We ran r2SCAN on diffusion of the pair of substitutional Cl and a vacancy on Si sites along the coincidence interface of tetragonal MoSi2(110) with Si-terminated 3C-SiC(111) (coincidence-site match of 4:9 surface cells, θ = 0.1°, SiC strain -2%, -2.3%) (remark: this method missed its lab check; an idealized interface) and found that its segregation energy referenced to the identical defect in bulk MoSi<sub>2</sub> (negative values favor segregation) is -3.28 eV.